Computed values

1. tetragonal Co2 Ge2 U1 (space group I4/mmm): PBEsol lattice constant a 3.966 Å, lattice constant c 9.614 Å, density 11.01 g/cm³, mean distance to the nearest neighbour 2.455 Å, shortest distance from Ge to its first shell of neighbours 2.304 Å, longest distance from Ge to its first shell of neighbours 2.462 Å [experimental value: a = 4.01, c = 9.878 Å (LT, ThCr2Si2 type)]
2. SiH3BrClF (space group Pnma): r²SCAN+D3(BJ) mean electron effective mass 3.73 electron masses
3. FeMoO4 (space group Cmcm): r2SCAN formation energy -1.92 eV per atom [experimental value: FeMoO4 (phase not stated): formation enthalpy -1074 kJ/mol]
4. hexagonal Ba1 Hf1 Se3 (space group P63/mmc): r2SCAN volume 28.6 Å³ per atom
5. tetragonal As2 Cu6 Sr1 (space group P4/mmm): r2SCAN formation energy -0.32 eV per atom
6. monoclinic C3 Lu1 N6 Sc1 (space group Cm): PET-OMat-S (machine-learned potential) bulk modulus 110 GPa
7. monoclinic Pt1 S6 Ta1 W1 (space group Cm): r²SCAN+D3(BJ) formation energy -0.79 eV per atom
8. tetragonal Ga2 Se4 Te1 (space group I4/m), +2% uniaxial strain along [001], other dimensions held: CAM-B3LYP theoretical smallest direct gap 5.011 eV, energy relative to the unstrained cell 2.447 meV/atom, uniaxial stress, positive in tension 1.554 GPa
9. SnPd2SeS2 (space group C2/m): HISS theoretical band gap 0.00 eV
10. BaLaPd2As2 (space group P-3m1): LDA theoretical band gap 0.00 eV
11. VRu2Zn (space group Fm-3m): PBEsol bulk modulus 254 GPa
12. TiPd2In (space group P4/mmm): RPA@r²SCAN formation energy -0.62 eV per atom